Simulation summary

compound, space group, system, theory, remark, log10 of the equilibrium concentration of dissolved Br in atoms per host atom at 100 °C, log10 of the equilibrium concentration of dissolved Br in atoms per host atom at 400 °C, log10 of the equilibrium concentration of dissolved Br in atoms per host atom at 800 °C
cubic Ni₃Si, No. 221, "bromine interstitial, Br_Si plus the kicked-out Si atom, p_Br₂ = 1 bar, competing compounds not considered", r²SCAN+rVV10 on rescaled r²SCAN geometries, "not checked against measurements; the small cell strains the interstitial, raising its energy", -108.4, -61.7, -40.0